First-principles data

We ran r²SCAN+rVV10 with HSE06 band edges on N_S in tetragonal AgCd2InS4 (I-42m, No. 121) and found that its free-to-bound emission linewidth at 300 K (electron capture in charge state 0) is 0.26 eV.